Calculated properties

When the initial uptake of MoCl5 after the inhibitor aniline (100 Pa; a layer with a one-molecule gap in each cell wherever it stays) on clean W(110) vs. a-Si<sub>3</sub>N<sub>4</sub>, σ(NH<sub>2</sub>) = 4.3 nm⁻², σ(NH) = 4.3 nm⁻² (precursor supplied at 10 Pa) is calculated with transition-state theory on rev-vdW-DF2//r2SCAN+rVV10 (no better than guessing on published processes) (remark: this method missed its lab check on sticking probabilities; first steps on ideal surfaces, not a film's selectivity; one patch of a glass that a learned potential made; the limits are for a further step that takes 1 s or no time; the slab has a lower form; this approach missed its lab check on selectivity; uptake on Si3N4 may be too high; uptake on W(110) may be too high), the lower limit of log10 of the uptake rate on W(110) over that on Si3N4 (550 °C) is 0.4 and the upper limit of log10 of the uptake rate on W(110) over that on Si3N4 (550 °C) is 1.4.